First-principles data

compound; space group; case; functional; remark; calculated band gap of the perfect crystal [eV]
SiC; F-43m; (110) APB, offset in-plane from the ideal structure, fixed normal stress giving 3% compression along the normal, incl. work against it, fault separation d = 28 Å; HSE06 on r²SCAN geometries; not checked against measurements; 1.952